Simulation summary

barium-doped HfO₂, monoclinic P21/c polymorph, 3.12% cation-site substitution, 1.56% of O sites vacant as compensation (on a (111) polar-phase template at +1% epitaxial strain, in its own energetically favored orientation, one Hf₃₁BaO₆₃ quasirandom configuration) was studied in r²SCAN (remark: not checked against measurements), where its shortest pseudocubic lattice parameter equals 4.938 Å, its median of the three pseudocubic lattice parameters equals 5.113 Å and its length of the longest pseudocubic cell edge equals 5.300 Å.
SrRu₂Ge₂ in I4/mmm (after r2SCAN structural relaxation) was studied in PBEsol, where its average Fermi velocity equals 4.11 ×10⁵ m/s.
Within PBEsol, polar orthorhombic (Pca21) HfO2 with Sr on 3.12% of the cation sites and compensating vacancies on 1.56% of the O sites ((111) film at -1% biaxial strain, one quasi-random Hf31SrO63 cell, single domain, axis 1 the long one and 3 along the polarization as counted from fluorite) (remark: not checked against measurements) is found to have an elastic modulus C11 of 395 GPa, an elastic modulus C22 of 379 GPa, an elastic modulus C33 of 373 GPa, an elastic modulus C23 of 128 GPa, an elastic modulus C13 of 126 GPa and an elastic modulus C12 of 158 GPa.
Sc(CH₃C(CH₂)CH₃)Br₂* → ScBr₂* + CH₃C(CH₂)CH₃* on the Al/Sc-terminated Al₃Sc(111) surface was studied in harmonic transition-state theory on optB88-vdW//rev-vdW-DF2 (remark: the same calculation in rev-vdW-DF2 missed its lab check on barriers), where its decadic logarithm of the forward rate coefficient in s⁻¹ at 200 °C equals 3.9, its decadic logarithm of the forward rate coefficient in s⁻¹ at 300 °C equals 5.3, its decadic logarithm of the forward rate coefficient in s⁻¹ at 400 °C equals 6.2 and its 300 °C reverse rate constant per site at unit coverages, log10(k/s⁻¹) equals 8.6.
A gain peak (mostly the symmetric Si-H stretch of SiH2 bonded to Si) in the infrared difference spectrum (after less before, reacting groups only, field normal to the surface, 20 cm-1 line width) of the step Si2H6(g) → Si2H5* + H* (at the two atoms of one dimer (bare Si and bare Ge)) on silicon (001) (clean, 2x1 reconstruction) (supercell cross-section 2.4 nm²) was studied in r2SCAN+rVV10 (remark: not checked against measurements; this method's intensities are noisy on Si and Ge, and weak ones by twofold or more; the product may have lower forms), where its IR intensity gain per cell, expressed as a single line of equal peak height equals 12 km/mol.
Within r2SCAN+rVV10, molybdenum (110) surface, bare before adsorption, with 4.8 × 10¹⁴ H atoms/cm² adsorbed (0.84 nm^2 surface supercell) (remark: from a provisional projection) is found to have a back-bond strength as mean ICOHP before modification, Mo–Mo bonds that stay intact at surface Mo bonding to 1 added H of -2.27 eV and a mean ICOHP of the intact Mo–Mo back bonds after modification, for surface Mo bonded to 1 added H of -2.18 eV.
Within transition-state theory on optB88-vdW//r2SCAN+rVV10, the reaction O-H* + TaCl5 → O-TaCl4* + HCl on amorphous SiO₂ with 4.1 OH/nm² (1.45 nm² periodic slab, gas held at 10 Pa) (remark: not checked against measurements; one patch of a glass that a learned potential made; the slab has a lower form) is found to have a log10[k_des(product) (s⁻¹)] at 250 °C of 13.0.
The reaction Hf* + 4 Htfac(g) → Hf vacancy holding 4 H + Hf(tfac)4(g) (tfac = trifluoroacetylacetonate) at a top Hf atom (originally bonded to 6 O) on unmodified (-111) face of monoclinic-phase HfO₂ (1.31 nm^2 surface supercell) was studied in ωB97M-V//r2SCAN+rVV10 (remark: r2SCAN+rVV10 missed its lab check on which materials etch), where its overall reaction energy per atom removed equals -2.97 eV.
Within RPBE + dilute-defect thermodynamics, Ti vacancy in TiSi2 in Fddd (with a the shortest axis and c the longest) (remark: the same calculation in r2SCAN missed its lab check on diffusion in compounds) is found to have an apparent activation energy of defect formation at 300 °C in the perfectly stoichiometric compound of 2.31 eV, an apparent activation energy of defect formation at 300 °C for a 0.2 at.% Si excess of 0.44 eV and an apparent activation energy of defect formation at 300 °C for a 0.2 at.% Ti excess of 3.85 eV.
B2 ScPd was studied in HSE06 (remark: not checked against measurements), where its ballistic-limit conductance per cross-sectional area, current crossing the (001) plane equals 0.843 ×10¹⁵ S/m², its ballistic-limit conductance per cross-sectional area, current crossing the (110) plane equals 0.965 ×10¹⁵ S/m², its ballistic-limit conductance per cross-sectional area, current crossing the (111) plane equals 1.02 ×10¹⁵ S/m² and its ballistic conductance per area, mean over all planes equals 0.959 ×10¹⁵ S/m².
gaseous RhClBr⁻ (triplet, anion of: bromochlororhodium) was studied in ωB97M-V//ωB97X-D3(BJ) (remark: the singlet is spin-contaminated, so the true gap is probably about twice this), where its electronic energy difference (singlet minus triplet) equals 0.41 eV.
polar orthorhombic (Pca21) ZrO2 with Lu on 12.5% of the cation sites and Ta on 12.5% of the cation sites (stress-free, one quasi-random Zr24Lu4Ta4O64 cell, uniform polarization reversal with the polar and spacer layers swapping roles) was studied in r2SCAN+rVV10 (remark: not checked against measurements), where its total energy change on polarization reversal with the dopant configuration frozen equals -4.5 meV per formula unit and its spontaneous polarisation along c, taken as half the switched charge equals 53.3 μC cm⁻².
Within optB88-vdW//rev-vdW-DF2, SiI3N(C(CH3)(NCH3))(CH3) adsorbed on Si-terminated MnP-type RhSi(011) (axes b < a < c) (remark: the same calculation in rev-vdW-DF2 missed its lab check; a lower, chelated state may have been missed) is found to have a surface binding energy of the adsorbate, Eb (negative if bound) of -1.65 eV and a formation energy with gas-phase CH₄, NH₃, SiH₄, HI and H₂ molecules as reference of 0.05 eV.
A top Ga atom (originally bonded to 5 F) carrying 2 acac (the surface has 2 F fewer) on amorphous-phase GaF₃ (1.39 nm^2 surface supercell) was studied in r2SCAN+rVV10 (remark: a state may be metastable; one site of one small amorphous model), where its q_Bader(Ga) equals 2.12 e, its Σq_Bader over the ligands equals -1.18 e, its outward relaxation of the Ga atom equals 0.31 Å, its shortest gallium–surface bond length equals 1.93 Å and its no. of Ga-surface bonds left equals 2.
Within HSE06-D3//r2SCAN+rVV10, H₂S/hydroxylated m-ZrO₂(-111), bridging OH density 4.5 nm⁻² (0.75 intact molecules per nm²) (remark: not checked against measurements; at best metastable, as a reacted form is lower in r2SCAN+rVV10) is found to have an adsorption energy, negative when adsorption is favourable of -0.79 eV.
Si₂Cl₆(ads) on the mixed Ni–Si termination of NiSi(010) (unit cell edges b < a < c) was studied in detailed balance with unit sticking on optB88-vdW//rev-vdW-DF2 (remark: the same calculation in rev-vdW-DF2 missed its lab check on binding energies), where its base-10 logarithm of the desorption rate constant in s⁻¹ at 200 °C equals 10.1, its base-10 logarithm of the desorption rate constant in s⁻¹ at 300 °C equals 11.2 and its base-10 logarithm of the desorption rate constant in s⁻¹ at 400 °C equals 12.0.